At the MACE-MPA-0 (machine-learned potential) level, Sn2V3Nb3 [R32] (+0.8% (0001) biaxial strain) shows an elastic strain energy of 1.520 meV per atom and a mean biaxial stress (tension positive) of 1.702 GPa.
According to PBEsol, InScSi2O7 [C2] (ε_biax = +2% in the (010) plane, all other strains zero) has an elastic strain energy of 10.27 meV per atom and a mean biaxial stress (tension positive) of 7.140 GPa.
At the r2SCAN level, Zr2SrBaO6 [Amm2] (+2.4% [001] uniaxial strain, lateral dimensions fixed) shows an elastic strain energy of 6.441 meV per atom and a uniaxial stress (+ tensile, − compressive) of 5.685 GPa.
According to PBE, TiHfSi2O8 [Pm] (-3% (001) biaxial strain) has an elastic strain energy of 20.98 meV per atom and a mean biaxial stress (tension positive) of -11.35 GPa.
According to MACE-MPA-0+D3(BJ) (machine-learned potential), BaSrMg4Bi4 [P-3m1] (-1.2% uniaxial strain along [1-100]) has an elastic strain energy of 0.753 meV per atom and a uniaxial stress (+ tensile, − compressive) of -0.620 GPa.
According to PET-OMat-S (machine-learned potential), Mn2Na2AsSb [P4mm] (under uniaxial strain of +1.2% in the [110] direction) (remark: doubtful: it relaxed to a cell whose proportions differ from the given one's by over 8%) has an elastic strain energy of 0.223 meV per atom and a uniaxial stress (+ tensile, − compressive) of 0.381 GPa.
According to PBE, Ag2CO3 [P21/m] (shear strain of +3.6% between the [100] and [010] directions) has an elastic strain energy of 0.330 meV per atom and a shear component of the stress tensor of 0.211 GPa.
At the EAM (force field) level, NiCu3 [C2/m] (+2.25% biaxial strain in the (001) plane) shows an elastic strain energy of 6.192 meV per atom and a mean biaxial stress (tension positive) of 3.565 GPa.
At the PBE level, a freestanding sheet of CrVCl6 (in-plane uniaxial ε = -0.5%, ⊥ shortest lattice translation) (remark: doubtful: the cells may differ in a second way, such as a distortion that only some of them made, so their differences needn't come from the stated change) shows an elastic strain energy of -4.124 meV per atom and a 2D uniaxial stress σ (positive in tension) of -0.060 N/m.
According to PET-OMAD-S (machine-learned potential), ScTlS2 [P63/mmc] (ε_biax = +2% in the (0001) plane, all other strains zero) has an elastic strain energy of 6.797 meV per atom and a mean biaxial stress (tension positive) of 2.345 GPa.
At the MACE-MPA-0 (machine-learned potential) level, orthorhombic WB (under uniaxial strain of -1.5% in the [001] direction) shows an elastic strain energy of 3.515 meV per atom and a uniaxial stress (+ tensile, − compressive) of -7.237 GPa.
According to LDA, ordered Mg0.5Zn0.5O [R-3m] (under uniaxial strain of -2% in the [0001] direction) has an elastic strain energy of 3.442 meV per atom and a uniaxial stress (+ tensile, − compressive) of -5.915 GPa.
According to PBE, Al3Ga3As5Sb [P3m1] (-1.5% (10-10) biaxial strain) has an elastic strain energy of 4.525 meV per atom and a mean biaxial stress (tension positive) of -1.961 GPa.
At the PBEsol level, half-Heusler BiNiY [F-43m] (-3% (001) biaxial strain) shows an elastic strain energy of 28.00 meV per atom and a mean biaxial stress (tension positive) of -7.186 GPa.
At the SevenNet-l3i5+D3(BJ) (machine-learned potential) level, AlTaO4 [C2/m] (+1.5% shear strain between [010] and [001]) shows an elastic strain energy of 0.538 meV per atom and a shear component of the stress tensor of 0.963 GPa.
According to PET-OMAD-S (machine-learned potential), TiNbSnSrO6 [F-43m] (-0.75% (001) biaxial strain) has an elastic strain energy of 1.683 meV per atom and a mean biaxial stress (tension positive) of -2.909 GPa.
At the PBE level, MoTiN2 [P-6] (+2% [11-20] uniaxial strain, lateral dimensions fixed) shows an elastic strain energy of 5.556 meV per atom and a uniaxial stress (+ tensile, − compressive) of 8.701 GPa.
According to rigid-ion Morse (force field), GeSi2O6 [C222] (ε_biax = +3.6% in the (100) plane, all other strains zero) has an elastic strain energy of 33.48 meV per atom and a mean biaxial stress (tension positive) of 9.421 GPa.
At the PET-OMat-S (machine-learned potential) level, Al3In4P3As4 [R3m] (+0.5% (0001) biaxial strain) shows an elastic strain energy of 0.510 meV per atom and a mean biaxial stress (tension positive) of 0.633 GPa.
According to LDA, BiSbTe3 [R3m] (shear strain of +4.5% between the [11-20] and [1-100] directions) has an elastic strain energy of 5.901 meV per atom and a shear component of the stress tensor of 1.320 GPa.
According to MACE-MPA-0+D3(BJ) (machine-learned potential), TiAlPbLaO6 [F-43m] (under uniaxial strain of +2% in the [001] direction) has an elastic strain energy of 3.148 meV per atom and a uniaxial stress (+ tensile, − compressive) of 4.263 GPa.
At the SevenNet-l3i5 (machine-learned potential) level, Cu6ZnBi [Pmm2] (-1% biaxial strain in the (010) plane) shows an elastic strain energy of 0.926 meV per atom and a mean biaxial stress (tension positive) of -1.010 GPa.
At the PBEsol level, TaLiO3 [Cmcm] (-2% (100) biaxial strain) shows an elastic strain energy of 7.534 meV per atom and a mean biaxial stress (tension positive) of -4.254 GPa.
According to PBEsol, Ca3GeS [Imma] (-3% uniaxial strain along [010]) has an elastic strain energy of 4.163 meV per atom and a uniaxial stress (+ tensile, − compressive) of -1.670 GPa.